compound & space group & method & result \\
\hline
SrSn₂Sb₂ & R3̄m & r2SCAN+rVV10 & calculated VBM–CBM gap 0.00 eV \\
Sr₃Zn₂Al₂ & Pbcm & r²SCAN & DOS at E_F 0.37 per eV per atom \\